Computed values

According to DFT (r2SCAN), Zr2CN in R-3m has a shear modulus of 180 GPa and an elastic modulus of 436 GPa.
According to HSE06, with r2SCAN's spin-orbit correction, SiSe in Cmc21 (light: sun, lifetime: 1, gap: HSE06, bands: semilocal) has a calculated energy gap of the cell's light-absorbing material of 0.90 eV.
At the DFT (r2SCAN) level, LiGaH4 in Cmcm, orthorhombic (remark: the crystal is unstable) shows a mean reaction energy for full H2 release of 0.06 eV per molecule.
At the a learned potential, Reuss's bound at 300 K, on a structure that the potential relaxed and DFT didn't level, Mg2Ge3O8 in C2/m, monoclinic shows a MLFF Reuss bound on the bulk modulus at T = 300 K of 158.3 GPa.
At the DFT (r2SCAN) level, Ca6NbO8 in Fm-3m, cubic shows an enthalpy of formation of -3.14 eV per atom.
Measurements on P4S10 (P-1) find a density of 2.08 g/cm³. At the r2SCAN+D4 level, P4S10 in P-1, triclinic shows a density of 2.08 g cm⁻³ and a decomposition energy (negative if stable) of -8 meV/atom.
According to DFT (r2SCAN), Sc6Co2Ge in P-62m, hexagonal has a density of 4.30 g cm⁻³, a decomposition energy (negative if stable) of 172 meV/atom, a cohesive energy of 4.40 eV per atom and a Fermi-level density of states of 0.79 per eV per atom.
At the hybrid DFT (HSE06) level, SeO2 in P42/mbc, tetragonal shows a calculated minimum direct energy gap of 5.43 eV.